BaNi3Zn2 in P6/mmm by r2SCAN => ρλ figure of merit for c-axis transport 8.119 10⁻¹⁶ Ω m²
C3Ta2TiV in R3m by PBEsol => cell volume per atom 11.3 Å³ per atom
Ge2Pt4Zn in P4/mmm by r2SCAN => cell volume per atom 15.6 Å³ per atom
Al2As3Ga4P3 in P-4m2, +4.5% uniaxial strain along [100] by DD-RSH-CAM => calculated min. direct gap 1.665 eV
Ge2NiRuSr in I-4m2, +1.5% biaxial strain in the (001) plane by r2SCAN (remark: without LO-TO splitting) => highest phonon wavenumber at q = 0 (without LO–TO splitting) 272 1/cm
pyrite-type O2Pb in Pa-3, +4.5% shear strain between [110] and [001] by LDA => strain energy 6.491 meV per atom, shear stress τ 3.798 GPa
Cs3O2S2Ta in Imm2, at 1.5 GPa by HSE06 => calculated E_gap 4.34 eV
AlGaIn2Te4 in P1 by PBEsol => bulk modulus K 23 GPa
Cd6SSe2Te3 in P3m1 by Stillinger-Weber (force field) => second-order elastic constant C44 23.27 GPa, Hill-averaged Poisson ratio 0.279, longitudinal wave velocity of the polycrystalline aggregate 3.769 km s⁻¹, polycrystalline shear wave velocity 2.087 km s⁻¹, Debye temperature from elastic wave velocities 222.3 K
Al5As5Bi2Ga2 in R3m by PET-OMat-S (machine-learned potential) => second-order elastic constant C44 25.95 GPa, Hill-averaged Poisson ratio 0.273, longitudinal wave velocity of the polycrystalline aggregate 4.383 km s⁻¹, polycrystalline shear wave velocity 2.449 km s⁻¹, Debye temperature from elastic wave velocities 273.7 K
Ag2S4SnZn in I-42m, +0.5% biaxial strain in the (110) plane by RS-DDH => calculated min. direct gap 1.424 eV
Cd4Se5TeZn2 in P3m1, at 0.5 GPa by r2SCAN => cell volume per atom 27.5 Å³ per atom
As3Cd2PSn2 in C2 by PBEsol => cell volume per atom 27.2 Å³ per atom
AgAlF6Tl2 in Fm-3m by HSE06 => calculated E_gap 5.02 eV
NiSbTe in P3m1 by optB88-vdW => calculated E_gap 0.00 eV
chalcopyrite AgAlS2 in I-42d by HSE06 => lattice parameter a 5.741 Å, lattice constant c 10.39 Å, ρ 3.860 g/cm³, mean nearest-neighbor separation 2.340 Å, average bond length from Ag to its 4 closest atoms 2.578 Å; vs expt.: a = 5.707, c = 10.28 Å (chalcopyrite, 298 K), density 3.94 g/cm³ (chalcopyrite)